Formula, Space group, Case, Theory, Remark, Result
a single Sn adatom at a close-packed step of Rh(100), -, -, transition-state theory on PBEsol, the same calculation in r2SCAN+rVV10 missed its lab check on barriers, per-path rate constant for adatom hopping on the terrace at 25 °C 0.35 s⁻¹; per-path rate constant for adatom hopping on the terrace at 100 °C 140 s⁻¹; per-path rate constant for adatom hopping on the terrace at 250 °C 120000 s⁻¹; per-path rate constant for adatom hopping on the terrace at 400 °C 5.4e+06 s⁻¹
hexagonal Ta2AlC, P63/mmc, Hf atom occupying a Ta lattice site, RPBE on r²SCAN geometries, not checked against measurements, heat of solution of hafnium (references: bulk Hf and bulk Ta) -0.41 eV